Compound & Case & Method & Remark & Result \\
\hline
GeSe$_{2}$ (amorphous) & reaction Ge-Se + HF → Ge-F + H-Se of one molecule with one Ge-Se bond, one bond selected for low E$_{TS}$, r = 2.44 Å, CN(attacked Ge) = 2 Se, CN(leaving Se) = 2 Ge, θ(Ge–Se–Ge) = 94° & transition-state theory on r²SCAN+rVV10 & not checked against measurements; a learned potential made the glass; the attacked bond doesn't fully break; no tunnelling or back reaction & log10 of the attempt frequency in s⁻¹ at 25 °C, including the zero-point energy factor 13.9; log₁₀ k (k in s⁻¹, from the reactant complex, 400 °C) 6.9; log10(r/s⁻¹) for the per-bond rate r at 400 °C and an equilibrium gas pressure of 1 bar 3.5; log10 of the attempt frequency in s⁻¹ at 400 °C, including the zero-point energy factor 12.8; log₁₀ k (k in s⁻¹, from the reactant complex, 900 °C) 9.1; log10(r/s⁻¹) for the per-bond rate r at 900 °C and an equilibrium gas pressure of 1 bar 4.7 \\
borophosphosilicate glass (BPSG) with 3 B and 2 P atoms per 14 Si atoms (Si$_{28}$B$_{6}$P$_{4}$O$_{75}$ cell) & reaction Si-O + HCl → Si-Cl + H-O of one molecule with one Si-O bond, a single typical 1.6 Å bond between the attacked Si (bound to 4 O) and the leaving O (bound to 2 Si, bond angle 138°) & transition-state theory on r²SCAN+rVV10 & not checked against measurements; the glass is a bond-switching model; rough, as the saddle's unstable mode wasn't resolved; the attacked bond doesn't fully break; no tunnelling or back reaction & log10 of the attempt frequency in s⁻¹ at 25 °C, including the zero-point energy factor 12.1; log₁₀ k (k in s⁻¹, from the reactant complex, 400 °C) -3.0; log10(r/s⁻¹) for the per-bond rate r at 400 °C and an equilibrium gas pressure of 1 bar -7.0; log10 of the attempt frequency in s⁻¹ at 400 °C, including the zero-point energy factor 12.0; log₁₀ k (k in s⁻¹, from the reactant complex, 900 °C) 3.3; log10(r/s⁻¹) for the per-bond rate r at 900 °C and an equilibrium gas pressure of 1 bar -1.8 \\
silicon-rich hydrogenated amorphous silicon nitride (SiN:H) with 13% H (modelled as Si52N56H16) & reaction Si-H + H2 → Si-H + H2 of one molecule with one Si-H bond, at one 1.5 Å bond picked for a low transition state, with the attacked Si bonded to 1 H, 1 N and 2 Si, and the leaving H to 1 Si & transition-state theory on r²SCAN+rVV10 & not checked against measurements; the glass is a bond-switching model; a higher saddle may lie on the way; no tunnelling or back reaction & log10 of the attempt frequency in s⁻¹ at 25 °C, including the zero-point energy factor 14.5; log₁₀ k (k in s⁻¹, from the reactant complex, 400 °C) 6.6; log10(r/s⁻¹) for the per-bond rate r at 400 °C and an equilibrium gas pressure of 1 bar -10.9; log10 of the attempt frequency in s⁻¹ at 400 °C, including the zero-point energy factor 13.6; log₁₀ k (k in s⁻¹, from the reactant complex, 900 °C) 9.3; log10(r/s⁻¹) for the per-bond rate r at 900 °C and an equilibrium gas pressure of 1 bar -3.3 \\
organosilicate glass (SiCOH) with one methyl group to three Si (modelled as Si30C10O55H30) & reaction Si-O + CH3OH → Si-OCH3 + H-O of one molecule with one Si-O bond, at one 1.63 Å bond picked for a low product, with the attacked Si bonded to 3 O and 1 C, and the leaving O to 2 Si at an angle of 151° to the bond & transition-state theory on r²SCAN+rVV10 & not checked against measurements; the glass is a bond-switching model; no tunnelling or back reaction & log10 of the attempt frequency in s⁻¹ at 900 °C, including the zero-point energy factor 13.5 \\
Si$_{4}$O$_{5}$N$_{2}$ (amorphous) & reaction Si-N + HCl → Si-Cl + H-N of one molecule with one Si-N bond, for one 1.84 Å Si–N linkage singled out for a low-lying reaction product, its attacked Si joined to 3 O and 1 N and its outgoing N bridging 3 Si at 110° and 142° to the linkage & transition-state theory on r²SCAN+rVV10 & not checked against measurements; a learned potential made the glass; no tunnelling or back reaction & log10 of the attempt frequency in s⁻¹ at 25 °C, including the zero-point energy factor 13.4; log₁₀ k (k in s⁻¹, from the reactant complex, 400 °C) 12.6; log10(r/s⁻¹) for the per-bond rate r at 400 °C and an equilibrium gas pressure of 1 bar -7.7; log10 of the attempt frequency in s⁻¹ at 400 °C, including the zero-point energy factor 13.3; log₁₀ k (k in s⁻¹, from the reactant complex, 900 °C) 12.9; log10(r/s⁻¹) for the per-bond rate r at 900 °C and an equilibrium gas pressure of 1 bar -2.0 \\
a-SiO$_{2}$ with OH:Si = 1:6 (Si$_{36}$O$_{75}$H$_{6}$ cell) & reaction Si-O + H2S → Si-SH + H-O of one molecule with one Si-O bond, one bond selected for low E$_{TS}$, r = 1.63 Å, CN(attacked Si) = 4 O, CN(leaving O) = 2 Si, θ(Si–O–Si) = 136° & transition-state theory on r²SCAN+rVV10 & not checked against measurements; the glass is a bond-switching model; no tunnelling or back reaction & log10 of the attempt frequency in s⁻¹ at 900 °C, including the zero-point energy factor 13.0 \\
phosphosilicate glass with one P to eight Si (modelled as Si32P4O74) & reaction Si-O + CH3OH → Si-OCH3 + H-O of one molecule with one Si-O bond, at one 1.61 Å bond picked as typical, with the attacked Si bonded to 4 O, and the leaving O to 2 Si at an angle of 162° to the bond & transition-state theory on r²SCAN+rVV10 & not checked against measurements; the glass is a bond-switching model; no tunnelling or back reaction & log10 of the attempt frequency in s⁻¹ at 25 °C, including the zero-point energy factor 12.1; log₁₀ k (k in s⁻¹, from the reactant complex, 400 °C) -3.8; log10(r/s⁻¹) for the per-bond rate r at 400 °C and an equilibrium gas pressure of 1 bar -7.8; log10 of the attempt frequency in s⁻¹ at 400 °C, including the zero-point energy factor 11.6; log₁₀ k (k in s⁻¹, from the reactant complex, 900 °C) 2.5; log10(r/s⁻¹) for the per-bond rate r at 900 °C and an equilibrium gas pressure of 1 bar -2.7 \\